Simulation summary

## ordered Hg₀.₁₂₅Zn₀.₈₇₅Se₀.₁₂₅Te₀.₈₇₅ (No. 6), +2% uniaxial strain along [001], other dimensions held
HSE06@PBE results
theoretical energy gap: 1.2 eV